First-principles data

1. Ti5Cu (space group Cmmm), Ni substituting for Cu, 1 in 6: r2SCAN lattice constant a 3.984 Å, lattice constant b 12.04 Å, lattice constant c 4.034 Å, mean distance from the doped site to its 12 nearest neighbours 2.792 Å, change in volume per atom -0.245 %
2. Pt₃CoFe₂ (space group P2/m, No. 10): r2SCAN lattice constant a 4.617 Å, lattice constant b 2.711 Å, lattice constant c 6.596 Å, density 15.21 g/cm³, mean distance to the nearest neighbour 2.659 Å, β of the conventional cell 92.03 °
3. GaIn₆As₇ (space group P1, No. 1): r2SCAN lattice constant a 6.045 Å, lattice constant b 7.399 Å, lattice constant c 9.554 Å
4. Pt₂Sn₂TiSe₁₀ (space group P3m1, No. 156), Nb(Pt) defect (site 1 of 2), 1 in every 6 substituted: r²SCAN+rVV10 lattice constant a 3.721 Å, lattice constant c 29.75 Å, mean distance from the doped site to its 6 nearest neighbours 2.647 Å, change in volume per atom 1.342 %
5. YBaF₅ (space group P4/mmm, No. 123), Ti(Y) defect, 1 in every 4 substituted: PBEsol lattice constant a 3.780 Å, lattice constant c 6.576 Å, mean distance from the doped site to its 8 nearest neighbours 2.147 Å, change in volume per atom -2.709 %
6. MoTiCN (space group P-3m1, No. 164), Zr(Ti) defect (next to 6 N), 1 in every 8 substituted: r2SCAN lattice constant a 2.928 Å, lattice constant c 11.11 Å, mean distance from the doped site to its 6 nearest neighbours 2.246 Å, change in volume per atom 1.593 %
7. RuVTa₆ (space group I4/mmm, No. 139): r2SCAN lattice constant a 4.536 Å, lattice constant c 13.06 Å
8. Pt₆MnY (space group P4/mmm, No. 123), Ag(Pt) defect (next to 4 Mn and 8 Pt), 1 in every 24 substituted: r2SCAN lattice constant a 4.018 Å, lattice constant c 8.019 Å, mean distance from the doped site to its 12 nearest neighbours 2.805 Å, change in volume per atom 0.439 %
9. Mo₂S₃Te (space group Cm, No. 8): HSE06+D3 lattice constant a 13.19 Å, lattice constant b 3.223 Å, lattice constant c 5.547 Å, density 5.903 g/cm³, mean distance to the nearest neighbour 2.431 Å, mean distance from Te to its 3 nearest neighbours 2.686 Å
10. Zr₄Mg₃ (space group P6₃/m, No. 176): r2SCAN lattice constant a 8.563 Å, lattice constant c 5.005 Å
11. β′-NiLiPO₄, Ge(P) defect, 1 in every 6 substituted: r2SCAN lattice constant a 5.387 Å, lattice constant b 8.155 Å, lattice constant c 6.110 Å, mean distance from the doped site to its 4 nearest neighbours 1.752 Å, change in volume per atom 1.235 %
12. PtMoHf₂ (space group P4/mmm, No. 123), W(Hf) defect, 1 in every 16 substituted: r2SCAN lattice constant a 3.330 Å, lattice constant c 6.451 Å, mean distance from the doped site to its 14 nearest neighbours 3.015 Å, change in volume per atom -0.759 %
13. Cr₃Ti₂Zr₂N₇ (space group R3m, No. 160), S(N) defect (site 4 of 7), 14.3% S substitution: PBEsol lattice constant a 3.076 Å, lattice constant c 53.03 Å, mean distance from the doped site to its 6 nearest neighbours 2.501 Å, change in volume per atom 7.339 %
14. Ga₂CuAuO₄ (space group P-6m2, No. 187), Pt(Cu) defect, 1 in every 4 substituted: r2SCAN lattice constant a 2.975 Å, lattice constant c 12.01 Å, mean distance from the doped site to its 2 nearest neighbours 1.992 Å, change in volume per atom 0.435 %
15. Ru₆Hf₂B (space group Fm-3m, No. 225), Ga(B) defect, 1 in every 4 substituted: r2SCAN lattice constant a 8.082 Å, mean distance from the doped site to its 6 nearest neighbours 2.342 Å, change in volume per atom 3.114 %
16. delta-SnAu: r2SCAN lattice constant a 4.359 Å, lattice constant c 5.592 Å; vs experiment: a = 4.32, c = 5.52 Å (NiAs type)
17. In₇P₆As (space group Cm, No. 8), Sb(P) defect (site 6 of 6), 16.7% Sb substitution: HSE06 lattice constant a 18.54 Å, lattice constant b 4.258 Å, lattice constant c 10.42 Å, mean distance from the doped site to its 4 nearest neighbours 2.769 Å, change in volume per atom 4.549 %
18. IrLa₂Ge₃ (space group P6/mmm, No. 191), Ru(Ir) defect, 1 in every 4 substituted: r2SCAN lattice constant a 8.555 Å, lattice constant c 4.345 Å, mean distance from the doped site to its 3 nearest neighbours 2.422 Å, change in volume per atom -0.039 %
19. RhNaSe₂ (space group R-3m, No. 166): r2SCAN lattice constant a 3.779 Å, lattice constant c 19.69 Å, density 5.808 g/cm³, mean distance to the nearest neighbour 2.634 Å, shortest distance between two atoms 2.521 Å
20. ZnCa₂Si (space group Fm-3m, No. 225): r2SCAN lattice constant a 7.216 Å, density 3.069 g/cm³, mean distance to the nearest neighbour 3.125 Å, mean distance from Zn to its 8 nearest neighbours 3.125 Å
21. Zn₂CdMg₂O₅ (space group C2, No. 5), In(Cd) defect, 1 in every 4 substituted: r2SCAN lattice constant a 10.39 Å, lattice constant b 4.670 Å, lattice constant c 7.364 Å, mean distance from the doped site to its 4 nearest neighbours 2.097 Å, change in volume per atom 0.532 %
22. Sr₃AsClBr₂ (space group P4/mmm, No. 123), Se(Br) defect, 1 in every 8 substituted: r2SCAN lattice constant a 6.166 Å, lattice constant c 6.264 Å, mean distance from the doped site to its 4 nearest neighbours 2.983 Å, change in volume per atom -0.205 %
23. Sn₂TiSrO₆ (space group P4mm, No. 99): PBEsol lattice constant a 3.954 Å, lattice constant c 8.220 Å, density 6.059 g/cm³, mean distance to the nearest neighbour 2.070 Å, mean distance from Sr to its 12 nearest neighbours 2.793 Å
24. In₃Pd₂Ca₃Ge (space group P-62m, No. 189): r2SCAN lattice constant a 7.644 Å, lattice constant c 4.108 Å, density 5.992 g/cm³, mean distance to the nearest neighbour 2.927 Å, shortest distance between two atoms 2.837 Å